{"formula": "CaAl11", "sg": "I41/amd", "xc": "r2SCAN meta-GGA", "plasma energy ħω_p [eV]": 5.96, "root-mean-square Fermi velocity [×10⁵ m/s]": 7.68, "product of resistivity and mean free path [×10⁻¹⁶ Ω m²]": 11.4, "plasma frequency along the direction where it is lowest [eV]": 5.51, "largest intraband plasma frequency [eV]": 6.78, "resistivity–mean free path product along the best axis [×10⁻¹⁶ Ω m²]": 9.19}
{"formula": "Ag2Au4Pd5", "sg": "P-1, #2", "xc": "r2SCAN meta-GGA", "plasma energy ħω_p [eV]": 5.01, "root-mean-square Fermi velocity [×10⁵ m/s]": 6.99, "product of resistivity and mean free path [×10⁻¹⁶ Ω m²]": 14.4, "plasma frequency along the direction where it is lowest [eV]": 4.51, "largest intraband plasma frequency [eV]": 5.33, "resistivity–mean free path product along the best axis [×10⁻¹⁶ Ω m²]": 13.3}
{"formula": "BaCuAgAs2", "sg": "I-4m2", "xc": "r2SCAN meta-GGA", "plasma energy ħω_p [eV]": 2.61, "root-mean-square Fermi velocity [×10⁵ m/s]": 4.24, "product of resistivity and mean free path [×10⁻¹⁶ Ω m²]": 33.8, "plasma frequency along the direction where it is lowest [eV]": 2.56, "largest intraband plasma frequency [eV]": 2.71, "resistivity–mean free path product along the best axis [×10⁻¹⁶ Ω m²]": 28.6}
{"formula": "AlGe2LaTi", "sg": "I-4m2, #119", "xc": "r2SCAN meta-GGA", "plasma energy ħω_p [eV]": 2.06, "root-mean-square Fermi velocity [×10⁵ m/s]": 2.64, "product of resistivity and mean free path [×10⁻¹⁶ Ω m²]": 34.2, "plasma frequency along the direction where it is lowest [eV]": 1.91, "largest intraband plasma frequency [eV]": 2.33, "resistivity–mean free path product along the best axis [×10⁻¹⁶ Ω m²]": 29.4}
{"formula": "HfIn4Mg2", "sg": "Cmmm, #65", "xc": "r2SCAN meta-GGA", "plasma energy ħω_p [eV]": 4.07, "root-mean-square Fermi velocity [×10⁵ m/s]": 6.50, "product of resistivity and mean free path [×10⁻¹⁶ Ω m²]": 20.6, "plasma frequency along the direction where it is lowest [eV]": 3.52, "largest intraband plasma frequency [eV]": 4.61, "resistivity–mean free path product along the best axis [×10⁻¹⁶ Ω m²]": 15.6}
{"formula": "Ba2GaPPd6", "sg": "R-3m, #166", "xc": "r2SCAN meta-GGA", "plasma energy ħω_p [eV]": 0.82, "root-mean-square Fermi velocity [×10⁵ m/s]": 2.25, "product of resistivity and mean free path [×10⁻¹⁶ Ω m²]": 199, "plasma frequency along the direction where it is lowest [eV]": 0.71, "largest intraband plasma frequency [eV]": 0.88, "resistivity–mean free path product along the best axis [×10⁻¹⁶ Ω m²]": 181}
{"formula": "LiScPu2S4", "sg": "P2/m", "xc": "r2SCAN meta-GGA", "plasma energy ħω_p [eV]": 0.73, "root-mean-square Fermi velocity [×10⁵ m/s]": 1.17, "product of resistivity and mean free path [×10⁻¹⁶ Ω m²]": 127, "plasma frequency along the direction where it is lowest [eV]": 0.36, "largest intraband plasma frequency [eV]": 0.98, "resistivity–mean free path product along the best axis [×10⁻¹⁶ Ω m²]": 73.0}
{"formula": "Y2Zn3", "sg": "Fdd2, #43", "xc": "r2SCAN meta-GGA", "plasma energy ħω_p [eV]": 2.58, "root-mean-square Fermi velocity [×10⁵ m/s]": 2.46, "product of resistivity and mean free path [×10⁻¹⁶ Ω m²]": 20.4, "plasma frequency along the direction where it is lowest [eV]": 2.25, "largest intraband plasma frequency [eV]": 2.87, "resistivity–mean free path product along the best axis [×10⁻¹⁶ Ω m²]": 17.3}
{"formula": "GaScZr", "sg": "I4mm, #107", "xc": "r2SCAN meta-GGA", "plasma energy ħω_p [eV]": 3.68, "root-mean-square Fermi velocity [×10⁵ m/s]": 4.13, "product of resistivity and mean free path [×10⁻¹⁶ Ω m²]": 15.8, "plasma frequency along the direction where it is lowest [eV]": 2.35, "largest intraband plasma frequency [eV]": 4.19, "resistivity–mean free path product along the best axis [×10⁻¹⁶ Ω m²]": 12.7}
{"formula": "Ba2AuGa4Al3", "sg": "P-4m2", "xc": "r2SCAN meta-GGA", "plasma energy ħω_p [eV]": 4.30, "root-mean-square Fermi velocity [×10⁵ m/s]": 6.86, "product of resistivity and mean free path [×10⁻¹⁶ Ω m²]": 19.5, "plasma frequency along the direction where it is lowest [eV]": 2.97, "largest intraband plasma frequency [eV]": 4.83, "resistivity–mean free path product along the best axis [×10⁻¹⁶ Ω m²]": 15.5}
{"formula": "Ca2Cu7Zn3", "sg": "P2/m, #10", "xc": "r2SCAN meta-GGA", "plasma energy ħω_p [eV]": 6.40, "root-mean-square Fermi velocity [×10⁵ m/s]": 7.48, "product of resistivity and mean free path [×10⁻¹⁶ Ω m²]": 10.0, "plasma frequency along the direction where it is lowest [eV]": 5.20, "largest intraband plasma frequency [eV]": 7.94, "resistivity–mean free path product along the best axis [×10⁻¹⁶ Ω m²]": 6.77}
{"formula": "Ga2LaRh", "sg": "P21/m, #11", "xc": "r2SCAN meta-GGA", "plasma energy ħω_p [eV]": 3.89, "root-mean-square Fermi velocity [×10⁵ m/s]": 4.88, "product of resistivity and mean free path [×10⁻¹⁶ Ω m²]": 16.7, "plasma frequency along the direction where it is lowest [eV]": 3.74, "largest intraband plasma frequency [eV]": 4.10, "resistivity–mean free path product along the best axis [×10⁻¹⁶ Ω m²]": 15.0}